orthorhombic CuSi in Immm, under an applied pressure of 10 GPa; AM05 (remark: doubtful); mean Fermi speed 8.194 10⁵ m/s
hexagonal Ti in P6/mmm, +2.4% [1-100] uniaxial strain; rSCAN; mean Fermi speed 2.079 10⁵ m/s
tetragonal TiZnIn2 in P4/mmm, lattice fixed to that of ScZnIn2; HISS (remark: doubtful); mean Fermi speed 7.276 10⁵ m/s
hexagonal CaRuAs in P-6m2; r2SCAN meta-GGA (remark: doubtful); mean Fermi speed 3.632 10⁵ m/s
trigonal AgInS2 in P3m1; DFT (PBEsol) (remark: doubtful); mean Fermi speed 2.465 10⁵ m/s
tetragonal Nb2CrZn in P4/mmm; r2SCAN+rVV10 (remark: doubtful); mean Fermi speed 3.616 10⁵ m/s
tetragonal LaGa2Sb in P4/mmm; HSE06 hybrid DFT (remark: doubtful); mean Fermi speed 6.351 10⁵ m/s
monoclinic Cu2AgZn in Pm; HSE06 hybrid DFT (remark: doubtful); mean Fermi speed 11.77 10⁵ m/s